Q: What does DD-PBE0 on HSE06 geometries give for the Ag(Ge) defect in rutile germanium dioxide (charge 0, spin 1/2, about D2h symmetry, nucleus: Ag with 6 O at 1.96 to 2.05 Å, part of the defect and with the most spin) (remark: transition-metal guests' couplings missed their lab check; the orbital term is left out, and may be large)?
A: The silver-107 anisotropic hyperfine interaction parameter b (with A∥ = a + 2b) is -29.4 MHz.